crystal	symmetry	case	functional	remark	result
tetragonal SrTiO₃	I4/mcm, tetragonal	point defect Mn_{Ti}, charge -2, spin 5/2, about Ci symmetry, nucleus: O with 1 Ti at 1.81 Å, 1 Mn at 2.08 Å and 4 Sr at 2.66 to 2.85 Å, 2.08 Å from the atom with the most spin, mean of 6 alike	HSE06	some of the distortion may be the host's own; the sign means little, as η is near 1	¹⁷O quadrupole coupling constant -0.29 MHz; η_Q 0.93
ZnO	-	(Cu_{Zn} + Li_{Zn}) complex, charge -1, spin 1/2, about Cs symmetry, nucleus: O with 3 Zn at 1.95 to 1.96 Å and 1 Cu at 2.00 Å, 2.0 Å from the atom with the most spin	r²SCAN on HSE06 geometries	the sign means little, as η is near 1	¹⁷O quadrupole coupling constant -1.06 MHz